First-principles data

With PBE0-D3(BJ)//ωB97X-D3(BJ), we obtain for the gas-phase dissociation Se(OH)(OMe) → Se(OMe) + OH (remark: not checked against measurements) a 0 K bond dissociation energy of 2.79 eV.

With r2SCAN+rVV10, we obtain for the reaction Si-CH3 + NH3 → Si-NH2 + CH4 of one molecule with one Si-CH3 bond in organosilicate glass (SiCOH) with one methyl group to each Si (modelled as Si22C22O33H66) (at one 1.84 Å bond picked for a low product, with the attacked Si bonded to 3 O and 1 C, and the leaving C to 3 H and 1 Si at angles of 110°, 112° and 112° to the bond, with the molecule beside it, before it reacts) (remark: the glass is a bond-switching model) a net Bader charge of the silicon atom under attack of 3.15 e, a net Bader charge on the departing C of -0.75 e, a Bader charge on the N atom of the molecule of -1.20 e and a Bader charge on the transferred H atom of 0.38 e.

With r2SCAN+rVV10, we obtain for ZnEt2 adsorbed on Mo(110), with half a layer of O in threefold hollows (2×1) (molecularly adsorbed at 0.89 per nm²) (remark: at best metastable, as a reacted form is lower in r2SCAN+rVV10) a surface deformation energy of 0.33 eV, an adsorbate deformation energy of 0.81 eV, an adsorbate-surface interaction energy relative to the deformed fragments of -2.45 eV and a nonlocal dispersion contribution to the adsorption energy of -0.65 eV.

Calculations on KHg2 [Imma] (r2SCAN structure, axes a < b < c) with DFT-r2SCAN yield an average Fermi velocity of 6.71 ×10⁵ m/s.

With r2SCAN+rVV10, we obtain for HfO2 (polar orthorhombic Pca2₁) doped with Ba on 3.12% of the cation sublattice and charge-balanced by vacancies on 1.56% of O sites (polar-phase (001) in-plane lattice, ε∥ = +1%, this phase in its lowest-energy epitaxial orientation, single quasirandom Hf31BaO63 supercell) an effective coordination number around Ba of 6.9, a mean bond distance of Ba to its bonded neighbours of 2.595 Å, an effective coordination number around Hf of 6.6, a mean bond distance of Hf to its bonded neighbours of 2.131 Å, an effective coordination number around O of 3.3 and a mean bond distance of O to its bonded neighbours of 2.131 Å.

Calculations on a Cl atom (in Cl3Hf; bonded to Hf; accepting an H bond from N; one of 2 alike) of the adsorbed product of the step N-H* + HfCl4 → N-HfCl3* + HCl on β-Si3N4(0001) with 6.0 NH2 and 6.0 NH per nm² (coverage 0.67 per nm²) with HSE06 ΔSCF on r2SCAN+rVV10 geometries (remark: not checked against measurements; the product may have lower forms) yield a Cl 2p3/2 XPS chemical shift referenced to the Cl atom bonded to Hf in the free HfCl4 molecule of -4.58 eV.

Calculations on an O atom (neighbours Zn at 1.90 Å (which has 4 O), In at 2.09 Å (5 O), In at 2.10 Å (6 O); 2.92 Å from the defect) at an O vacancy (charge +1; the missing O was bonded to 2 In and 1 Zn; nearest metals In at 2.1 Å, In at 2.1 Å, Zn at 2.7 Å, Zn at 3.6 Å and Zn at 3.7 Å) in low-density a-InGaZnO4 (ρ = 5.53 g/cm³) with DFT-r2SCAN (remark: a learned potential made the glass; it may ionize in a larger cell; this form is never the stable one in HSE06) yield a s-orbital spin population in the atom's PAW sphere of 0.007 electrons and a p-orbital spin population in the atom's PAW sphere of 0.033 electrons.

With DFT (LDA), we obtain for Gd-substituted AlN in the layered hexagonal phase, kept flat, with Gd at 16.7% cation-site occupancy (εxx = εyy = +2% referred to the wurtzite phase's (0001) plane, one SQS realization, Al40Gd8N48) (remark: not checked against measurements) an energy difference from the wurtzite film, E − E_film(wurtzite) of 274.4 meV per formula unit.

Calculations on the reaction Mg-O-H* + HfCl4 → Mg-O-HfCl3* + HCl (next cycle's ligand exchange; following O-H* + MgCp2 → O-Mg(C5H5)* + CpH and then O-Mg(C5H5)* + H2O → O-Mg(OH)* + CpH; the grafted Mg is bonded to two O and one OH of the surface) on hydroxylated α-cristobalite SiO2(101) with 4.9 single silanols per nm² (1.63 nm² surface cell) with transition-state theory on rev-vdW-DF2//r2SCAN+rVV10 (remark: r2SCAN+rVV10 missed its lab check on barriers; other bonds change too; the products lie above the transition state; the reference surface relaxed to a lower form) yield a log10 of the rate coefficient in s⁻¹ for crossing the barrier out of the adsorbed state at 100 °C of -7.0, a log10 of the rate coefficient in s⁻¹ for crossing the barrier out of the adsorbed state at 200 °C of -2.6, a log10 of the rate coefficient in s⁻¹ for crossing the barrier out of the adsorbed state at 300 °C of 0.2 and a log10 of the rate coefficient in s⁻¹ for crossing the barrier out of the adsorbed state at 400 °C of 2.2.

With optB88-vdW//rev-vdW-DF2, we obtain for the elementary step SiIN(C(CH3)(NCH3))(CH3)* → SiI* + Me-amd* over Si-terminated RhSi(011) (structure type MnP, b < a < c setting) (Me-amd: N,N'-dimethylacetamidinate) (remark: not checked against measurements) an energy change of the surface reaction, each species adsorbed on its own of 0.39 eV.

With rev-vdW-DF2, we obtain for the P_Ru substitutional defect in the outermost plane of the stepped Ru(10-15) facet a height of the phosphorus atom over the uppermost atoms of the pristine surface of -0.18 Å, a P displacement from the ideal lattice site of 0.19 Å, a shortest P–Ru distance of 2.39 Å, a Bader charge on P of -0.33 e and a largest atomic displacement in the host lattice of 0.07 Å.

With r2SCAN+rVV10, we obtain for GaN (wurtzite), Zn content 16.7% and Si content 16.7% of cation sites (film orientation (0001), +2% biaxial strain, single quasi-random Ga32Zn8Si8N48 supercell, mono-domain) (remark: this method missed its lab check) an effective piezoelectric coefficient d33,f of a clamped film along the film normal of 2.83 pm/V.

Calculations on (dimethylamino)trimethylsilane adsorbed on HfO2 (amorphous, 6.7 surface F per nm²) (1.19 nm² supercell, gas pressure 10 Pa) with transition-state theory on ωB97M-V//r2SCAN+rVV10 (remark: not checked against measurements; one patch of a glass that a learned potential made; the slab has a lower form) yield a log10 θeq of the intact molecule at 250 °C, neglecting reactions of -0.5.

Calculations on the gas-phase ion-pair formation e⁻ + SiHCl2I → SiCl2I⁺ + H⁻ + e⁻ with ωB97M-V//ωB97X-D3(BJ) (remark: not checked against measurements) yield a reaction threshold energy from thermochemistry at 0 K of 10.56 eV.

With PBEsol ΔSCF on r2SCAN+rVV10 geometries, we obtain for an O atom (bonded to H and C, and to Al of the surface) of intact adsorbed EtOH on amorphous Al2O3 with 7.2 F per nm² (coverage 0.90 per nm²) (remark: its lab check passed, but had no case like this; one small patch, and a learned potential made the glass; the surface is metastable, as it has a lower form) an O 1s BE (vs. E_vac of the adsorbate-free surface, one-point calibration to experiment) of 541.04 eV and an O 1s BE shift from the substrate signal of 3.30 eV.

Calculations on the gas-phase dissociative ionization e⁻ + Zr(NEt2) → Zr + NEt2⁺ (rearranged) + 2 e⁻ with B2GP-PLYP-D3(BJ)//ωB97X-D3(BJ) (remark: not checked against measurements; a ground state's spin is unsure; an atom's spin-orbit lowering may be too small) yield a reaction threshold energy from thermochemistry at 0 K of 8.57 eV.